DFT results

crystal & space group & method & result \\
\hline
HfIrCuIn & F-43m & DFT (r2SCAN) & ε$_{2}$^inter(0.5 eV) 40; ε$_{2}$^inter(0.75 eV) 10; ε$_{2}$^inter(1 eV) 4.8; ε$_{2}$^inter(1.25 eV) 10; ε$_{2}$^inter(1.5 eV) 19; ε$_{2}$^inter(2 eV) 12 \\
Tl2MnNp2Se6 & C2/m & r2SCAN+rVV10 & n-type DOS effective mass 7.4 m_0; effective conduction band density of states (300 K) 5e+20 cm^-3; energy difference from the first conduction band to the next with the same spin 0.00 eV; hole effective mass m$_{h}$* 1.8 m_0; hole DOS mass m$_{dh}$ 3.4 m_0; effective density of states at the valence band edge at 300 K 1.6e+20 cm^-3 \\
AuGaBrCl3 & P1 & r2SCAN+rVV10 shifted to the HSE06 gap & n(589 nm) at 38° from c 1.81; n(589 nm) at 54° from c 1.87; refractive index at 589 nm in a direction 31° from the b axis 1.98 \\
CaMgNi2Ge2 & P-3m1 & DFT (r2SCAN) & unscreened Drude plasma energy 4.98 eV; minimum unscreened plasma energy over polarizations 2.45 eV; lowest-energy plasmon 15.41 eV; LSPR quality factor −ε′/ε″ (λ = 633 nm) 0.43; total solar absorptance of an opaque surface 43 %; fraction of daylight transmitted by a 10-nm-thick film 44 % \\
C$_{6}$H$_{4}$N$_{2}$S$_{3}$ & Cc & r2SCAN+rVV10 & calculated direct band gap 3.11 eV \\
Sc3Zr2TiN6 & C2/m & DFT (r2SCAN) & stiffness coefficient c$_{11}$ 471 GPa; stiffness coefficient c$_{12}$ 115 GPa; stiffness coefficient c$_{13}$ 122 GPa; stiffness coefficient c$_{22}$ 480 GPa; stiffness coefficient c$_{23}$ 127 GPa; stiffness coefficient c$_{33}$ 471 GPa \\
Y$_{3}$ReB$_{7}$ & Cmcm & DFT (r2SCAN) & bulk modulus B 175 GPa \\
AcCo4O8 & C2/m & r2SCAN+U shifted to the HSE06 gap & refractive index n (λ → ∞) 2.29; ε$_{inf}$ 5.24; index of refraction n for 589 nm light 2.46; birefringence Δn at long wavelengths 0.296; optical birefringence at 589 nm 0.434; direct absorption onset at α = 1 μm⁻¹ 2.60 eV \\